Simulation summary

According to SG4, MgRuGa in #47 (+2.4% biaxial strain in the (100) plane, other dimensions held) has a lowest zone-center optical phonon frequency (negative if imaginary) of 136.5 cm⁻¹. According to HISS, BeSiP2 in #33 has a lowest zone-center optical phonon frequency (negative if imaginary) of 143.8 cm⁻¹. At the PBEsol level, Pt2Mo-type MoNi2 (-3% biaxial strain in the (001) plane) shows a lowest zone-center optical phonon frequency (negative if imaginary) of 178.0 cm⁻¹. According to PET-OMAD-S+D3(BJ) (machine-learned potential), Mg2CdZnSe4 in #38 has a lowest zone-center optical phonon frequency (negative if imaginary) of 28.88 cm⁻¹, a direction-averaged lattice contribution to the thermal conductivity at room temperature of 4.008 W/mK and an average lattice thermal conductivity of the isotopically pure crystal at room temperature of 4.104 W/mK. According to r2SCAN, InGaAl2N4 in #166 (at 10 GPa) has a lowest zone-center optical phonon frequency (negative if imaginary) of 119.5 cm⁻¹, a direction-averaged lattice contribution to the thermal conductivity at room temperature of 16.92 W/mK, a phonon thermal conductivity perpendicular to the c-axis at room temperature of 18.95 W/mK, a c-axis phonon thermal conductivity κph at room temperature of 12.87 W/mK and an average lattice thermal conductivity of the isotopically pure crystal at room temperature of 17.01 W/mK. At the PBEsol level, In2Te in #12 (-1.5% biaxial strain in the (001) plane) shows a lowest zone-center optical phonon frequency (negative if imaginary) of 14.07 cm⁻¹. At the r2SCAN level, Ga6AlAsSb6 in #44 (+1% uniaxial strain along [100]) shows a lowest zone-center optical phonon frequency (negative if imaginary) of 41.34 cm⁻¹. According to HSE06, SnGeTiO6 in #149 (on the lattice of SnGeSiO6) has a lowest zone-center optical phonon frequency (negative if imaginary) of 118.3 cm⁻¹.